Computed values

Si(100)(2×1) with H–Si–Si–H dimers after taking up 5.1 × 10¹⁴ HCl/cm², recoil ejection of SiCl3 from the surface, outward momentum normal to the surface imparted to the entire SiCl3 moiety, attached via 1 Si–Si bond with its Si lying 1.07 Å beneath the topmost atom, 1.18 nm² simulation cell, 0 K / r²SCAN (remark: Bader's method divides the host's own bonds unreliably) / Bader partial charge on the recoil silicon atom before it is kicked 1.86 e / average Bader charge on the bonded Si neighbours prior to recoil 0.85 e